DFT results

crystal  case  theory  ²⁷Al quadrupolar coupling constant [MHz]  EFG asymmetry parameter η  Voronoi spin population of the atom [electrons]  s-projected spin magnetization within the atom's PAW sphere [electrons]  PAW-sphere p spin population of the atom [electrons]  d-projected spin magnetization within the atom's PAW sphere [electrons]
w-AlN  Zr–vacancy defect pair (Zr(Al)–V(N)), charge +1, spin 1/2, about Cs symmetry, nucleus: Al with 4 N at 1.88 to 1.96 Å, 4.75 Å from the atom with the most spin  DFT-HSE06  6.52  0.11  0.006  0.001  0.002  0.001